r²SCAN gives one He atom captured by the Si monovacancy in TiSi2 (Fddd) (nearest neighbors of He: 1 Ti) (remark: not checked against measurements) a binding energy of interstitial helium to the vacancy excluding ZPE (positive for attraction) of 2.65 eV and a binding energy E_b between the vacancy and the He interstitial (zero-point vibrations included, positive if binding is favourable) of 2.67 eV.

PBEsol on rescaled r²SCAN geometries gives one He atom captured by the Ru monovacancy in RuAl (Pm-3m) (He coordinated by 8 Al and 6 Ru) (remark: not checked against measurements) a binding energy of interstitial helium to the vacancy excluding ZPE (positive for attraction) of 3.06 eV and a vacancy trap binding energy for the helium interstitial (attraction positive, r2SCAN ZPVE included) of 3.07 eV.

r²SCAN gives He trapped at a vacancy of Sc in Al3Sc (Pm-3m) (He next to 12 Al) (remark: not checked against measurements) a binding energy of interstitial helium to the vacancy excluding ZPE (positive for attraction) of 2.27 eV and a binding energy E_b between the vacancy and the He interstitial (zero-point vibrations included, positive if binding is favourable) of 2.29 eV.

RPBE on rescaled r²SCAN geometries gives one He atom captured by the Cu monovacancy in CuAl2 (I4/mcm) (He adjacent to 10 Al and 3 Cu, one Al_Cu antisite formed by Al vacating its own site) (remark: not checked against measurements) a binding energy of interstitial helium to the vacancy excluding ZPE (positive for attraction) of 0.56 eV and a vacancy trap binding energy for the helium interstitial (attraction positive, r2SCAN ZPVE included) of 0.57 eV.

r²SCAN+rVV10 on rescaled r²SCAN geometries predicts that He bound to a monovacancy in Mo (Im-3m) (nearest neighbors of He: 14 Mo) (remark: not checked against measurements) has a binding energy of interstitial helium to the vacancy excluding ZPE (positive for attraction) of 3.72 eV and a vacancy trap binding energy for the helium interstitial (attraction positive, r2SCAN ZPVE included) of 3.73 eV.